DFT results

According to hybrid DFT (HSE06), Cl on Se's site in free-standing monolayer WSSe (Janus 2H) (remark: such sites, shapes and spins missed their lab check) has a M_tot (spin only, q = -1) of 0.0 μ_B, a nearest-neighbour Cl–W distance in charge state -1 of 2.57 Å and a Bader charge of Cl for the defect in charge state -1 of -0.61 e.
According to RPBE//PBE0-D3(BJ), the gas-phase reaction Pt(MeCp)(CH3)3 → Pt(MeCp)(CH3) + C2H6 (remark: not checked against measurements; a ground state's spin is unsure) has an enthalpy of reaction at 298 K of 27.4 kJ mol⁻¹.
At the transition-state theory on ωB97M-V//r2SCAN+rVV10 level, the reaction O-H* + Ru(EtCp)2 → O-Ru(EtCp)* + EtCpH (Ru(EtCp)2 = bis(ethylcyclopentadienyl)ruthenium) at a full inhibitor layer of butyltrihydroxysilane (bound by Si(nBu)(OH)3 → SiC4H11O3* + H*; 2.8 per nm²) on methylated amorphous SiO2 (a model of SiOCH), with 2.8 Si-CH3 and 1.4 OH per nm² (1.45 nm² cell, gas at 10 Pa) (remark: not checked against measurements; a higher saddle may lie on the way; a lower path may exist; one patch of a glass that a learned potential made; the slab may have a lower form; with estimated vibrations) shows a log10 of the rate constant from the adsorbed state in s⁻¹ at 250 °C of -24.1.
At the r2SCAN+rVV10 with HSE06 band edges level, Ga on As's site in As2Se3 in C2/m (on the 4i site with 6 Se neighbours at a mean 2.68 Å, in the growth that favours it most, with chemical potentials relative to the elements of -1.43 eV for Ga and 0 eV for As) (remark: not checked against measurements) shows a defect formation energy at the valence band maximum (q = 0) of 0.32 eV and a midgap formation energy of 0.32 eV.
At the transition-state theory on CCSD(T)//PBE0-D3(BJ) level, the gas-phase reaction BH2Ph → BH + C6H6 (remark: not checked against measurements) shows a base-10 logarithm of the high-pressure limiting rate constant (in s⁻¹) at 200 °C of -31.1, a base-10 logarithm of the high-pressure limiting rate constant (in s⁻¹) at 300 °C of -23.2 and a base-10 logarithm of the high-pressure limiting rate constant (in s⁻¹) at 400 °C of -17.6.
At the HSE06 on r2SCAN geometries level, Se-doped ZnO (P63mc, 6.25% of O sites substituted, 2.6×10²¹ cm⁻³) (non-SOC calculation, ordered array of neutral impurities, host at its undoped r2SCAN lattice constants) (remark: not checked against measurements; the valence band edge is ill-defined) shows a shift caused by doping in the lowest of the levels split from the top of the valence band of -0.089 eV, a spectral weight of the lowest sublevel of the split valence band edge of 58 %, an E_v(doped) − E_v(undoped) for the second-lowest sublevel of the split edge of 0.965 eV and a spectral weight in the next-to-lowest level arising from valence band edge splitting of 23 %.
According to r2SCAN+rVV10, the reaction Al* + 3 F* + 2 Hhfac(g) → Al vacancy + AlF(hfac)2(g) + 2 HF(g) at a top Al atom (originally bonded to 3 O and 3 F) on surface-fluorinated α-Al2O3(0001), 15.3 F nm⁻² (cell area 1.37 nm²) (remark: this method missed its lab check on which materials etch) has an overall reaction energy, normalised to the number of atoms removed of 3.79 eV.
According to HISS, oxygen vacancy (V_O) in the vicinity of the Al2O3/Al0.25Ga0.75N(0001) interface (0.8 Å into the amorphous Al2O3 from interface 1, the Ga face, (0001), of Al0.25Ga0.75N against Al2O3, total charge 0, reaction: the O vacancy + H2 → 2 H on its cations) (remark: one path at one site in one model; an end point may not be fully relaxed; the path dips below its end; the products have a lower arrangement; not checked against measurements) has a reaction energy of -0.44 eV.
According to r2SCAN+rVV10, polar orthorhombic (Pca21) Hf0.5Zr0.5O2 ((001) thin film under -2% biaxial strain, one quasirandom Hf16Zr16O64 supercell) has a crystal volume per cation-sublattice site of 32.60 Å³, an avg. polar displacement of anions vs. ideal fluorite lattice sites of 0.303 Å and a mean biaxial stress (tension positive) of -10.3 GPa.
At the r2SCAN+rVV10 level, the etch step H(g) → H (on the site's neighbour Si), with the surface's Ge-Si parted (the first reaction of H• near the Si-Si back bond of (*GeF)(*Si)2SiF) on dimerized Si0.5Ge0.5(100)-(2×1) with all dimer atoms singly capped by fluorine (at a site with one Si that starts bonded to Si at 2.35, Ge at 2.40, Ge at 2.40 and Ge at 2.40 Å, 1.22 nm² cell) (remark: one random arrangement of the alloy) shows a bond length d_Si–H in the product for the bond formed in the reaction of 1.51 Å.
According to optB88-vdW//rev-vdW-DF2, SiHCl* dissociation to SiCl* + H* on the NiSi(111) surface exposing both Ni and Si (remark: not checked against measurements) has a Δ_rE for separately adsorbed species of -0.73 eV.
At the HSE06 on r2SCAN geometries level, a Ga atom (neighbours O at 1.83, 1.84, 1.88 and 1.94 Å; nearest metal Ga at 2.80 Å; 2.63 Å from the defect) at interstitial H (charge 0; as H on metal; nearest metals Ga at 2.1 Å, Ga at 2.1 Å, Ga at 2.6 Å, Ga at 3.0 Å and Ga at 3.1 Å) in amorphous oxide of In and Ga in the atomic ratio 1:5 (remark: a learned potential made the glass; this method's Ga and In couplings were 30 to 70% too small in two measured radicals; the isotropic part lacks core polarization; this form is never the stable one in HSE06) shows a Ga-69 isotropic HFCC of -27.3 MHz, a smallest-magnitude principal value of the ⁶⁹Ga hyperfine tensor of -26.9 MHz, an intermediate-magnitude principal value of the ⁶⁹Ga hyperfine tensor of -27.1 MHz and a ⁶⁹Ga hyperfine principal value (largest in magnitude) of -27.9 MHz.
At the hybrid DFT (HSE06) level, the V_{O}-V_{Hf} associate in polar orthorhombic HfO2 in Pca21, #29 (charge -3, spin 1/2, on the O site with 3 Hf at a mean 2.10 Å, about C1 symmetry, nucleus: Hf with 7 O at 2.04 to 2.27 Å, 3.52 Å from the atom with the most spin) (remark: hardly checked against measurements for such a metal; the electron may be partly the host's own; the orbital term is left out, and may be large; the isotropic part lacks core polarization) shows a Hf-177 isotropic HFCC of 28.2 MHz and a ¹⁷⁷Hf dipolar HFC A_dip (A∥ = A_iso + 2A_dip) of 0.69 MHz.
According to r2SCAN+rVV10, one He atom in hydrogenated a-SiCN containing 21 atom % H (Si46N32C26H28 supercell) (saddle point at one cell's bottleneck, ring of 9 Si + 5 C + 4 N, center 1.21 Å from the closest atom of the pristine glass, closest contact d(He–H) = 1.74 Å) (remark: the glass is a bond-switching model; bonds of the glass change) has a highest harmonic eigenfrequency of the guest with the glass immobilised of 640 cm⁻¹ and a 2nd highest harmonic frequency of the guest (host atoms fixed) of 380 cm⁻¹.
According to rev-vdW-DF2 with HSE06 band edges, the point defect Cu_{Zr} in tetragonal ZrO2 (chemical potentials referenced to the elemental phases) (remark: not checked against measurements) has a midgap formation energy of 9.32 eV and an equilibrium charge state for a mid-gap Fermi level of -2 e.
At the scalar-relativistic r2SCAN level, an isolated Ca⁰–Bi⁰ atom pair (lowest state found, referenced to the free atoms) (remark: not checked against measurements) shows an interaction energy at a separation of 0.3 Å of 9457.5 eV, an interaction energy at a separation of 0.35 Å of 6368.3 eV, an interaction energy at a separation of 0.4 Å of 4396.4 eV, an interaction energy at a separation of 0.45 Å of 3122.1 eV, an interaction energy at a separation of 0.5 Å of 2285.5 eV and an interaction energy at a separation of 0.6 Å of 1302.5 eV.